{"formula": "InPtTe", "sg": "Pca21, #29", "xc": "r²SCAN", "mean Bader basin volume (Pt) [Å³]": 23.9, "mean Bader basin volume (In) [Å³]": 20.2, "mean Bader basin volume (Te) [Å³]": 26.6}
{"formula": "NaAlC2N4", "sg": "Pbcn, #60", "xc": "r²SCAN", "nearest neighbours (C–N) [Å]": 1.20, "nearest neighbours (Al–N) [Å]": 2.00, "nearest neighbours (Na–N) [Å]": 2.42}
{"formula": "Pt4MoTi5", "sg": "P4/mmm, #123", "xc": "r²SCAN", "resistivity times mean free path along worst axis [×10⁻¹⁶ Ω m²]": 20.1}
{"formula": "Ga2Cu2Sr", "sg": "I4/mmm, #139", "xc": "r²SCAN", "colour CIELAB (L*)": 91, "colour CIELAB (a*)": -2, "colour CIELAB (b*)": 8, "colour CIELAB (C*)": 9}